DFT results

When V3PtBe8 (space group P3m1) is calculated with r2SCAN, the ρ × λ (worst axis) is 37.7 ×10⁻¹⁶ Ω m² and the spin polarisation of the current is 66 %.
We ran r2SCAN on Ba2MnPt4Sn3 (space group P-4m2) and found that its ρ × λ (worst axis) is 138 ×10⁻¹⁶ Ω m².